Computed values

1. cubic BaCl2 (space group Fm-3m): PBEsol K0 34 GPa; vs observed: BaCl2 (Pnma): bulk modulus 47.2 GPa
2. ScCuSn (space group F-43m): PET-MAD-S 1.6 (machine-learned potential) K0 85 GPa
3. w-boron nitride (space group P63mc), at a pressure of 4 GPa: PBEsol K0 402 GPa; vs observed: BN (wurtzite, P63mc) at ambient pressure: bulk modulus 400 GPa (300 K)
4. Ca3AsCl3 (space group Pm-3m), with the lattice vectors of Ca3PCl3: LDA K0 52 GPa
5. fcc elemental silver: PBE K0 91 GPa; vs observed: bulk modulus 103.6 GPa (single crystal, from (C11+2C12)/3, ultrasonic)
6. B20 PtAl (space group P213): PBEsol K0 204 GPa
7. ordered Al0.5Ga0.5P (space group P-4m2): PBEsol K0 86 GPa
8. diamond cubic Si (space group Fd-3m), at 8 GPa: PBEsol K0 126 GPa; vs observed: Si (diamond, Fd-3m) at ambient pressure: bulk modulus 97.88 GPa
9. niobium metal (space group Im-3m): PBEsol K0 183 GPa; vs observed: bulk modulus 170 GPa (bcc)
10. InB3N4 (space group P-43m): PET-OMAD-S (machine-learned potential) K0 270 GPa
11. C (space group Fd-3m), at 4 GPa: PBE K0 448 GPa; vs observed: C (diamond, Fd-3m) at ambient pressure: bulk modulus 442 GPa
12. KLaO2 (space group R-3m): PBEsol K0 72 GPa
13. RuSiO4 (space group I41md): PET-OMAD-S (machine-learned potential) K0 275 GPa
14. Ca3NSb (space group Pm-3m): PBEsol K0 63 GPa
15. ordered Ta0.5Nb0.5 (space group Pm-3m): r2SCAN K0 189 GPa
16. Ti2RuMo (space group P4/mmm): PBEsol K0 210 GPa
17. half-Heusler TiCoAs: PBEsol K0 181 GPa
18. AlB2-type vanadium diboride (space group P6/mmm), at a pressure of 10 GPa: PBEsol K0 338 GPa; vs observed: VB2 (P6/mmm) at ambient pressure: bulk modulus 322 GPa
19. Li2AuIn (space group F-43m): PET-OMAD-S (machine-learned potential) K0 61 GPa
20. InGaNAs (space group Pmm2): MACE-MPA-0 (machine-learned potential) (remark: doubtful: it relaxed to a cell whose proportions differ from the given one's by over 8%) K0 75 GPa
21. VW (space group Pm-3m): PBEsol K0 265 GPa
22. Ga2AlN3 (space group P3m1), (0001) in-plane biaxial strain of +2%: PBEsol K0 168 GPa
23. hexagonal-diamond Ge (space group P63/mmc): PBEsol K0 66 GPa; vs observed: Ge (diamond, Fd-3m): bulk modulus 75 GPa (300 K)
24. zinc-blende gallium(III) nitride: PBEsol K0 188 GPa; vs observed: GaN (wurtzite, P63mc): bulk modulus 195 GPa
25. ScGaPAs (space group R3m): PBEsol K0 66 GPa
26. Ta2Mo2CN (space group I-4m2): MACE-MPA-0 (machine-learned potential) K0 223 GPa
27. NiAs-type nickel monotelluride: SevenNet-0 (machine-learned potential) K0 111 GPa; vs observed: bulk modulus 103 GPa
28. ordered Ga0.5Al0.5N (space group P3m1): PBEsol K0 196 GPa
29. MoSiAs (space group P4/nmm): PET-OMAD-S (machine-learned potential) K0 161 GPa
30. Ta2IrCu (space group I4/mmm): r2SCAN K0 240 GPa
31. rock-salt yttrium monoarsenide (space group Fm-3m): PBEsol K0 83 GPa
32. NbWGe4 (space group P4/mmm): MACE-MPA-0 (machine-learned potential) K0 159 GPa